We ran DFT (r2SCAN) on YNi2Si2 [P4/nmm, #129] and found that its modulus of rigidity is 77 GPa and its Young's modulus E is 196 GPa. When MgPdP [F-43m, #216] is calculated with DFT (r2SCAN), the modulus of rigidity is 28 GPa and the Young's modulus E is 76 GPa. We ran DFT (r2SCAN) on DyZrP2 [R-3m, #166] and found that its modulus of rigidity is 76 GPa and its Young's modulus E is 187 GPa. We ran DFT (PBEsol) on NaTh2B3N6 [C2/c, #15] and found that its modulus of rigidity is 57 GPa and its Young's modulus E is 151 GPa. When V3WB2 [Amm2, #38] is calculated with DFT (r2SCAN), the modulus of rigidity is 149 GPa and the Young's modulus E is 378 GPa. We ran DFT (r2SCAN) on Zr2Ta2GaB6 [P3m1] and found that its modulus of rigidity is 170 GPa and its Young's modulus E is 408 GPa. When TiTaC2 [R-3m, #166] is calculated with DFT (r2SCAN), the modulus of rigidity is 223 GPa and the Young's modulus E is 536 GPa. When YZrTe2 [P-3m1] is calculated with r²SCAN+rVV10, the modulus of rigidity is 49 GPa and the Young's modulus E is 123 GPa. We ran DFT (r2SCAN) on Y2O2(O2) [P2_1/c, #14] and found that its modulus of rigidity is 64 GPa and its Young's modulus E is 169 GPa. When Zr6Hg2O [Fm-3m] is calculated with DFT (r2SCAN), the modulus of rigidity is 18 GPa and the Young's modulus E is 52 GPa. We ran DFT (r2SCAN) on ScNiAl [Cmcm] and found that its modulus of rigidity is 68 GPa and its Young's modulus E is 172 GPa. We ran DFT (r2SCAN) on Mn4Fe10AlB4 [P-4m2] and found that its modulus of rigidity is 102 GPa and its Young's modulus E is 259 GPa. When TaOs4Al3 [I4/mmm, #139] is calculated with DFT (r2SCAN), the modulus of rigidity is 138 GPa and the Young's modulus E is 354 GPa. When Sc2Ti2Cu2O [I4/mmm, #139] is calculated with DFT (r2SCAN), the modulus of rigidity is 57 GPa and the Young's modulus E is 148 GPa. We ran r²SCAN+rVV10 on HgGa2O4 [Fd-3m] and found that its modulus of rigidity is 49 GPa and its Young's modulus E is 134 GPa. When GeSi3O8 [C2] is calculated with DFT (r2SCAN), the modulus of rigidity is 36 GPa and the Young's modulus E is 63 GPa.